Calculations on ordered Cd₀.₅Zn₀.₅Se in P6₃mc, no. 186 with PBEsol yield a V/N of 25 A^3/atom.

Calculations on NiCuAl₃ in I4mm, no. 107 with PET-OMat-S (machine-learned potential) (remark: without LO-TO splitting) yield a highest optical phonon frequency at Γ of 289 cm⁻¹.

With LDA (VWN), we obtain for Li2O in Pn-3m a calculated Eg of 2.7 eV. When Li2O (Fm-3m) is measured, the band gap is 8.0 eV (single crystal).

Calculations on corundum-type dirhodium trioxide (+1.5% biaxial strain in the (10-10) plane) with PBE yield an electron effective mass of 2.41 m₀.

With PBEsol, we obtain for YLuO₃ in R3c, no. 161 (-1.5% uniaxial strain along [11-20]) a calculated Eg of 4.3 eV.

With PET-OMAD-S (machine-learned potential), we obtain for zinc monoselenide (on the lattice of ZnS) a bulk elastic modulus of 123 GPa. When unstrained ZnSe (F-43m) is measured, the bulk modulus is 59 GPa (polycrystal, 298 K).

With GFN1-xTB (tight binding), we obtain for a two-dimensional crystal of platinum(IV) selenide (+2.4% biaxial strain in its plane) a total energy per atom referenced to zero strain of 9.910 meV per atom and an average in-plane stress (tensile positive) of 1.604 N/m.

With PBE, we obtain for ordered Sn₀.₂₅Si₀.₂₅Ge₀.₅ in P3m1, no. 156 (+1.2% uniaxial strain along [11-20]) (remark: without LO-TO splitting) a highest optical phonon frequency at Γ of 360 cm⁻¹.